DFT results

At the DD-r²SCAN level, an Ir-on-Hf substitution in monoclinic HfO2 in P21/c, No. 14 (total magnetic moment 0 μB for q = -5 and 1 μB for q = -6, metastable configuration at q = -5) (remark: the same atoms are lower as another defect; an unsure charge correction; the carrier changes its orbital on the way; such barriers missed their lab check, and real ones can be far lower) shows an E_b,n (classical, CC diagram, q = -5 before capture) of 0.18 eV and an activation barrier for capture of an electron at charge -5, Marcus model of 0.14 eV.